Calculated properties

According to r²SCAN+rVV10, a 5-atom Co cluster on TiN(111), with a full layer of F in the places of the next N (lowest flat-lying form) (remark: an idealized termination) has a closest Co···Co contact within the cluster of 2.24 Å, a shortest bond length to surface F of 2.15 Å, an overall charge state of the cluster from Bader charge analysis of 0.75 e, a cluster-projected net spin moment, Hirshfeld scheme of 11.6 Bohr magnetons and an energy to detach the cluster from the support with its shape held frozen (positive if bound) of 1.14 eV. According to r²SCAN+rVV10, Co_3 adsorbed on F-covered α-cristobalite SiO2(101) (4.9 F/nm²) (energetically preferred flat adsorption geometry) (remark: the flat form isn't level) has a closest Co···Co contact within the cluster of 2.18 Å, a shortest bond length to surface O of 1.94 Å, an overall charge state of the cluster from Bader charge analysis of 0.65 e, a cluster-projected net spin moment, Hirshfeld scheme of 5.1 Bohr magnetons and an energy to detach the cluster from the support with its shape held frozen (positive if bound) of 1.09 eV.